| Crystal | Space group | Case | Method | Remark | Result | experimental value |
|---|---|---|---|---|---|---|
| hexagonal diamond Si (10-10) | P6$_3$/mmc | 13.3 Å film, hydrogen-capped | BLYP | - | CBM depth below vacuum 3.5 eV | - |
| orthorhombic PtSi (010) | Pnma | 7.2 Å film | DFT (PBEsol) | - | workfunction 4.9 eV | PtSi (Pnma): work function 4.97 eV |
| Ba2ZrSnO6 | P4/mmm | - | rigid-ion Morse (force field) | - | volume 14 Å^3/atom | - |
| SrRh$_2$ intermetallic | Fd-3m | neutral C interstitial, 24-atom cell, Sr-rich | DFT (PBEsol) | doubtful | ΔE$_f$ -0.2 eV | - |